1. RbLuS2(10-11) (R-3m) on CuGaS2(110) (I-42d): r2SCAN+rVV10 ideal work of separation (W_sep) 0.304 J/m², minimum atom–atom distance between film and substrate 2.31 Å, interface dipole potential step ΔV -2.02 eV
2. MoSi2(001) (I4/mmm) on Cu2GeS3(010) (Cc): r2SCAN+rVV10 minimum atom–atom distance between film and substrate 2.20 Å, interface dipole potential step ΔV -0.321 eV
3. WSi2N4 on In2Se3-tet: HSE06 with r2SCAN's spin-orbit shift calculated energy gap of In2Se3-tet 1.50 eV, calculated energy gap of WSi2N4 2.73 eV
4. Fm-3m BaO(100) on P42/nmc HfO2(100), fit 2: r2SCAN+rVV10 with HSE06 band edges VBO (BaO relative to HfO2) 0.767 eV, CBO (BaO relative to HfO2) -2.31 eV
5. PtSSe/Mo0.25W0.75Te2 vdW heterojunction: r2SCAN+rVV10 with HSE06 band edges CBO (PtSSe relative to Mo0.25W0.75Te2) -0.262 eV
6. GeMnPd [#189]: DFT-r2SCAN shear modulus μ 36 GPa, elastic modulus (E) 97 GPa
7. InGaAs2(001) (P-4m2) [zincblende (100)] on Cs2S(001) (Pnma): r2SCAN+rVV10 ideal work of separation (W_sep) 0.614 J/m², minimum atom–atom distance between film and substrate 2.25 Å, interface dipole potential step ΔV 2.15 eV
8. β-AlIn0.25Ga0.75O3/β-(Al0.375Ga0.625)2O3 heterostructure grown on β-Ga2O3(010): a dielectric-dependent hybrid+SOC CBO (β-(Al0.375Ga0.625)2O3 relative to β-AlIn0.25Ga0.75O3) 0.142 eV, calculated energy gap of β-AlIn0.25Ga0.75O3 5.73 eV, calculated energy gap of β-(Al0.375Ga0.625)2O3 5.78 eV
9. Ru(0001) on SiO2(0001) (quartz structure): r2SCAN+rVV10 (remark: this method failed a lab check: a work of adhesion's change between two substrates) separation work 0.340 J/m², work of adhesion (limited to the metal's work of cohesion) 0.338 J/m², Young–Dupré contact angle 154 deg
10. BaO(100) (Fm-3m) on a Ge(110) (Fd-3m) substrate, fit 2: r2SCAN+rVV10 with HSE06 band edges VBO (BaO relative to Ge) -2.07 eV, CBO (BaO relative to Ge) 0.489 eV
11. Fm-3m HfO2(111) on C2/c LuNbO4(22-1): r2SCAN+rVV10 with HSE06 band edges VBO (HfO2 relative to LuNbO4) 0.553 eV, CBO (HfO2 relative to LuNbO4) 0.782 eV
12. Nb(110)/rock salt-type NaCl(001): r2SCAN+rVV10 with HSE06 band edges barrier height ΦBn 1.97 eV
13. Ba2ZrS4(110) (I4/mmm) on a CuGaSe2(101) (I-42d) substrate: r2SCAN+rVV10 with HSE06 band edges VBO (Ba2ZrS4 relative to CuGaSe2) -0.813 eV, CBO (Ba2ZrS4 relative to CuGaSe2) -0.815 eV
14. Na(100) (Im-3m)/SrCaSi(001) (Pnma) Schottky contact, fit 3: r2SCAN+rVV10 with HSE06 band edges (remark: this method failed a lab check: a barrier's change between two metals on one substrate) barrier height ΦBn 0.235 eV, barrier height ΦBp 0.606 eV
15. Hf/InAs(001) Schottky contact: DFT-r2SCAN energy per unit interface area -0.605 J/m²
16. Fm-3m Pt(111) on I4/mmm Sr4P2O(001), fit 3: r2SCAN+rVV10 minimum atom–atom distance between film and substrate 2.35 Å, interface dipole potential step ΔV 3.25 eV
17. ScAl3(100) (Pm-3m) on GeTe(11-20) (R3m): r2SCAN+rVV10 (remark: this method failed a lab check: work of separation) ideal work of separation (W_sep) 1.36 J/m²
18. P6/mmm YCu5(10-10) on P2/c InNbO4(010): r2SCAN+rVV10 with HSE06 band edges (remark: this method failed a lab check: a barrier's change between two metals on one substrate) barrier height ΦBn 0.513 eV, barrier height ΦBp 4.36 eV
19. YMg(100) (Pm-3m) on BaCu2O2(001) (I41/amd): r2SCAN+rVV10 (remark: this method failed a lab check: work of separation) ideal work of separation (W_sep) 2.96 J/m²
20. In(101)/HfO2(210) (polar orthorhombic hafnia type): r2SCAN+rVV10 (remark: this method failed a lab check: a work of adhesion's change between two substrates) separation work 0.750 J/m², work of adhesion (limited to the metal's work of cohesion) 0.753 J/m², Young–Dupré contact angle 62.8 deg
21. Ag(111) (Fm-3m)/BiO2(100) (C2/c) Schottky contact: r2SCAN+rVV10 with HSE06 band edges (remark: this method failed a lab check: a barrier's change between two metals on one substrate) barrier height ΦBn 0.0738 eV, barrier height ΦBp 2.24 eV
22. TiGa3(112) (I4/mmm) on BiAlO3(11-20) (R3c): r2SCAN+rVV10 minimum atom–atom distance between film and substrate 1.86 Å, interface dipole potential step ΔV -0.120 eV
23. P6/mmm YSi2(10-10) on Fm-3m TiC(100): r2SCAN+rVV10 ideal work of separation (W_sep) 2.05 J/m², minimum atom–atom distance between film and substrate 1.83 Å, work function of YSi2 minus that of TiC 0.0804 eV
24. Cl in the Cu matrix (T = 650 K): DFT-r2SCAN free energy of solute segregation to grain boundaries -1.07 eV, segregation energy at the most favorable site -1.34 eV, solute-induced volume change ΔV per solute atom 8.57 Å³
25. Pd(001)/fluorite-type CaF2(110): r2SCAN+rVV10 (remark: this method failed a lab check: a work of adhesion's change between two substrates) separation work 0.690 J/m², work of adhesion (limited to the metal's work of cohesion) 0.690 J/m², Young–Dupré contact angle 132 deg
26. ZrO2(100) (Pca21) on CaMoO4(001) (I41/a): r2SCAN+rVV10 ideal work of separation (W_sep) 2.14 J/m², minimum atom–atom distance between film and substrate 2.29 Å, interface dipole potential step ΔV 0.685 eV
27. BaTe3(101) (P-421m) on LaCuOS(101) (P4/nmm): r2SCAN+rVV10 ideal work of separation (W_sep) 0.846 J/m², minimum atom–atom distance between film and substrate 2.53 Å, interface dipole potential step ΔV 1.28 eV
28. TiSe2(0001) (P-3m1) on PbSe(100) (Fm-3m): r2SCAN+rVV10 minimum atom–atom distance between film and substrate 3.42 Å, interface dipole potential step ΔV 0.881 eV
29. RuAl(110) (Pm-3m)/AlO2H(100) (Pnma) Schottky contact, fit 2: r2SCAN+rVV10 with HSE06 band edges (remark: this method failed a lab check: a barrier's change between two metals on one substrate) barrier height ΦBn 3.36 eV, barrier height ΦBp 4.49 eV
30. Co2Si(100) (Pnma) on YOF(01-12) (R-3m): r2SCAN+rVV10 minimum atom–atom distance between film and substrate 1.87 Å, interface dipole potential step ΔV 0.546 eV
31. Rh(100) (Fm-3m) on MgRh2O4(100) (Fd-3m): r2SCAN+rVV10 (remark: this method failed a lab check: work of separation) ideal work of separation (W_sep) 2.76 J/m²
32. Pmn21 Cu3AsS4(010) on Pnma GeSe(100): r2SCAN+rVV10 with HSE06 band edges VBO (Cu3AsS4 relative to GeSe) -0.307 eV, CBO (Cu3AsS4 relative to GeSe) -0.669 eV